DFT results

vdW-DF-cx predicts that a neutral vacant tantalum site in HfTaSnS6 [P3m1] (periodic cell with 36 atoms) has an average DOS within approximately ±0.4 eV of the Fermi level of 0.203 states/eV per atom.

BEEF-vdW gives strontium on the calcium site (20-fold site) in Ca3Pd2Au7 [C2/m] (substitution level 1/9) (remark: doubtful: it includes the strain energy of another functional's geometry) a substitution energy E_sub of -0.29 eV.

PET-OMAD-S+D3(BJ) (machine-learned potential) gives Ga2TeSe [C2/m] a bulk modulus B0 of 36 GPa.

DFT (PBEsol) gives a TiPd4Ni3Ge4(001) slab [P-42m] (19.2 Å thick film) a work function Φ of 4.67 eV.